First-principles data

* diamond cubic Si (Fd-3m), holes: PBEsol on HSE06 bands with spin–orbit coupling drift mobility μd at T = 300 K 600 cm²/(V s), 300 K thermoelectric weighted mobility (μW) 480 cm²/(V s), D(300 K) 16 cm²/s, carrier momentum relaxation time τm at T = 300 K 130 fs, acoustic-mode share of the electrical resistance to the nearest 5 per cent 50, conductivity effective mass m*c at T = 300 K 0.38 mₑ
* 2H-GaP, holes: PBEsol on HSE06 bands with spin–orbit coupling drift mobility μd at T = 300 K 260 cm²/(V s), 300 K thermoelectric weighted mobility (μW) 110 cm²/(V s), D(300 K) 6.7 cm²/s, carrier momentum relaxation time τm at T = 300 K 98 fs, acoustic-mode share of the electrical resistance to the nearest 5 per cent 15, conductivity effective mass m*c at T = 300 K 0.67 mₑ
* layered hexagonal MgMoN2, holes: PBEsol on HSE06 bands 300 K charge-carrier drift mobility parallel to the a-axis 750 cm²/(V s), drift mobility μc along c at T = 300 K 290 cm²/(V s)
* MgZnSe2 (P-4m2), electrons: PBEsol on HSE06 bands drift mobility μd at T = 300 K 450 cm²/(V s), 300 K thermoelectric weighted mobility (μW) 32 cm²/(V s), D(300 K) 12 cm²/s, carrier momentum relaxation time τm at T = 300 K 46 fs, acoustic-mode share of the electrical resistance to the nearest 5 per cent 0.00, conductivity effective mass m*c at T = 300 K 0.18 mₑ
* alpha-Ga2O3 (R-3c), holes: PBEsol on HSE06 bands (remark: The power factor isn't converged with the carriers' mesh of wavevectors) drift mobility μd at T = 300 K 14 cm²/(V s), 300 K thermoelectric weighted mobility (μW) 230 cm²/(V s), D(300 K) 0.36 cm²/s, carrier momentum relaxation time τm at T = 300 K 14 fs, acoustic-mode share of the electrical resistance to the nearest 5 per cent 5, conductivity effective mass m*c at T = 300 K 1.8 mₑ